DFT results

Formula & Symmetry & Case & Functional & Result \\
\hline
fcc Mg & - & - & DFT-PBEsol & cell parameter a 4.491 Å \\
Ag3Sb & Pmmn & lead dopant on a silver site (site 1 of 2), 16.7% Pb doping & DFT-PBEsol & cell parameter a 4.584 Å; lattice constant b 6.880 Å; cell length c 5.347 Å; avg. dopant–NN distance (12 neighbors) 3.296 Å; change in cell volume per atom 13.17 % \\